Computed values

Formula	Space group	Functional	Isotropic shear modulus μ (Hill approximation) [GPa]	Hill-averaged Young's modulus [GPa]	Elastic modulus C<sub>11</sub> [GPa]	Elastic modulus C<sub>12</sub> [GPa]	Elastic modulus C<sub>44</sub> [GPa]
zinc-blende BeS	F-43m	DFT (PBEsol)	66.15	161.8	160.3	65.70	82.84